crystal; space group; case; theory; average isomer shift relative to Ru metal [mm/s]
B2Ru5SiTi2; P4/mbm, no. 127; ruthenium-99 Mössbauer spectra; r2SCAN; -0.19
B2MgNb2Ru5; P4/mbm, no. 127; ruthenium-99 Mössbauer spectra; r2SCAN; -0.18
Zr4Ru3Rh; Pmmm; 99Ru Mössbauer spectrum; r2SCAN; -0.05
Y3Ru3Ga8; Immm; 99Ru Mössbauer spectrum; r2SCAN; -0.39